DFT results

gaseous MoH(N(CH3)2)3 by r2SCAN-D4//ωB97X-D3(BJ) => S–T gap (E_singlet − E_triplet) 16.4 kJ/mol
gaseous RhCl(PF3) by PBE0-D3(BJ)//ωB97X-D3(BJ) (remark: the singlet is spin-contaminated, so the true gap may be twice this) => S–T gap (E_singlet − E_triplet) 24.2 kJ/mol
gaseous RhCp by r2SCAN-D4//ωB97X-D3(BJ) (remark: the singlet is spin-contaminated, so the true gap may be twice this) => S–T gap (E_singlet − E_triplet) 24.7 kJ/mol
gaseous Ni(EtCp)2 by ωB97M-V//ωB97X-D3(BJ) (remark: the singlet is spin-contaminated, so the true gap may be twice this) => S–T gap (E_singlet − E_triplet) 42.8 kJ/mol
gaseous NiHCl by r2SCAN-D4//ωB97X-D3(BJ) (remark: the singlet is spin-contaminated, so the true gap may be twice this) => S–T gap (E_singlet − E_triplet) 38.9 kJ/mol
gaseous Mo(HCOO)(OH)I2 by PBE0-D3(BJ)//ωB97X-D3(BJ) (remark: the singlet is spin-contaminated, so the true gap may be twice this) => S–T gap (E_singlet − E_triplet) 34.9 kJ/mol
gaseous MoClI3 by PBE0-D3(BJ)//ωB97X-D3(BJ) (remark: the singlet is spin-contaminated, so the true gap may be twice this) => S–T gap (E_singlet − E_triplet) 33.7 kJ/mol
gaseous Ni(tmeda)(CH3O)Cl, tmeda: tetramethylethylenediamine by r2SCAN-D4//ωB97X-D3(BJ) => S–T gap (E_singlet − E_triplet) 18.6 kJ/mol
gaseous Mo(CH3O)(OH)Cl2 by PBE0-D3(BJ)//ωB97X-D3(BJ) (remark: the singlet is spin-contaminated, so the true gap may be twice this) => S–T gap (E_singlet − E_triplet) 35.2 kJ/mol
gaseous PtOCl2(CO) by r2SCAN-D4//ωB97X-D3(BJ) (remark: the singlet is spin-contaminated, so the true gap may be twice this; strong spin-orbit coupling is left out) => S–T gap (E_singlet − E_triplet) 32.0 kJ/mol
gaseous Mo(SiH3O)2I2 by PW6B95-D3(BJ)//ωB97X-D3(BJ) (remark: the singlet is spin-contaminated, so the true gap may be twice this) => S–T gap (E_singlet − E_triplet) 27.3 kJ/mol
gaseous Rh(acac)(NH2)2, acac: acetylacetonate by PBE0-D3(BJ)//ωB97X-D3(BJ) (remark: the singlet is spin-contaminated, so the true gap may be twice this) => S–T gap (E_singlet − E_triplet) 18.3 kJ/mol
gaseous NiH(tmeda)Cl, tmeda: tetramethylethylenediamine by r2SCAN-D4//ωB97X-D3(BJ) (remark: a ground state's spin is unsure) => S–T gap (E_singlet − E_triplet) -13.3 kJ/mol
gaseous NiH(EtCp) by ωB97M-V//ωB97X-D3(BJ) (remark: the singlet is spin-contaminated, so the true gap may be twice this) => S–T gap (E_singlet − E_triplet) 36.1 kJ/mol
gaseous IrBr3 by ωB97M-V//PBE0-D3(BJ) (remark: a ground state's spin is unsure) => singlet–triplet splitting, ES − ET 18.6 kJ/mol, energy of the quintet relative to the triplet 27.7 kJ/mol
gaseous Rh(SiH3)Cl2 by r2SCAN-D4//ωB97X-D3(BJ) => S–T gap (E_singlet − E_triplet) 27.0 kJ/mol
gaseous Co(CH3)(CO)2 by PW6B95-D3(BJ)//ωB97X-D3(BJ) (remark: the singlet is spin-contaminated, so the true gap may be twice this) => S–T gap (E_singlet − E_triplet) 40.7 kJ/mol
gaseous Mo(OH)2F2 by ωB97M-V//ωB97X-D3(BJ) (remark: the singlet is spin-contaminated, so the true gap may be twice this) => S–T gap (E_singlet − E_triplet) 34.4 kJ/mol
gaseous CoH(CO)2 by r2SCAN-D4//ωB97X-D3(BJ) (remark: the singlet is spin-contaminated, so the true gap may be twice this) => S–T gap (E_singlet − E_triplet) 19.5 kJ/mol
gaseous Co(OC6H5)(CO)2 by r2SCAN-D4//ωB97X-D3(BJ) (remark: a ground state's spin is unsure) => S–T gap (E_singlet − E_triplet) -29.7 kJ/mol
gaseous Co(acac)(CO)2, acac: acetylacetonato by PBE0-D3(BJ) (remark: a ground state's spin is unsure) => singlet–triplet splitting, ES − ET 5.9 kJ/mol
gaseous Co(CH3O)(CO)2 by r2SCAN-D4//ωB97X-D3(BJ) (remark: the singlet is spin-contaminated, so the true gap may be twice this) => S–T gap (E_singlet − E_triplet) 15.3 kJ/mol
gaseous Mo(SiClF2)Cl3 by r2SCAN-D4//ωB97X-D3(BJ) (remark: the singlet is spin-contaminated, so the true gap may be twice this) => S–T gap (E_singlet − E_triplet) 37.0 kJ/mol
gaseous Ni(CH3)Cp by r2SCAN-D4//ωB97X-D3(BJ) (remark: the singlet is spin-contaminated, so the true gap may be twice this) => S–T gap (E_singlet − E_triplet) 29.3 kJ/mol
gaseous Ru(thd)2, thd: 2,2,6,6-tetramethyl-3,5-heptanedionato by ωB97M-V//PBE0-D3(BJ) => singlet–triplet splitting, ES − ET 53.3 kJ/mol
gaseous Mo(SiH3O)(OH)Br2 by ωB97M-V//ωB97X-D3(BJ) (remark: the singlet is spin-contaminated, so the true gap may be twice this) => S–T gap (E_singlet − E_triplet) 34.0 kJ/mol
gaseous CuOCl by r2SCAN-D4//ωB97X-D3(BJ) (remark: the singlet is spin-contaminated, so the true gap may be twice this) => S–T gap (E_singlet − E_triplet) 37.9 kJ/mol
gaseous IrO(acac)(CO), acac: acetylacetonate by PW6B95-D3(BJ)//ωB97X-D3(BJ) (remark: the singlet is spin-contaminated, so the true gap may be twice this; strong spin-orbit coupling is left out) => S–T gap (E_singlet − E_triplet) 25.2 kJ/mol
gaseous MoHBr3 by PW6B95-D3(BJ)//ωB97X-D3(BJ) (remark: the singlet is spin-contaminated, so the true gap may be twice this) => S–T gap (E_singlet − E_triplet) 34.5 kJ/mol
gaseous Mo(OH)2I2 by PBE0-D3(BJ)//ωB97X-D3(BJ) (remark: the singlet is spin-contaminated, so the true gap may be twice this) => S–T gap (E_singlet − E_triplet) 34.9 kJ/mol
gaseous MoH2(HCOO)Cp by PW6B95-D3(BJ)//ωB97X-D3(BJ) (remark: a ground state's spin is unsure) => S–T gap (E_singlet − E_triplet) -10.5 kJ/mol
gaseous ReF5 by r2SCAN-D4//ωB97X-D3(BJ) (remark: the singlet is spin-contaminated, so the true gap may be twice this; strong spin-orbit coupling is left out) => S–T gap (E_singlet − E_triplet) 42.0 kJ/mol